Computed values

We ran DFT-r2SCAN on the Be-S pair (Be_Ga–S_O) in beta-gallium(III) oxide (charge +3, on the O site with 4 Ga at 1.87 to 2.07 Å and the Ga site with 6 O at 1.94 to 2.07 Å, atom: Be with 3 O at 1.58 to 1.65 Å and 1 S at 2.12 Å, part of the defect) and found that its Bader charge of Be (ground state) is 1.72 e.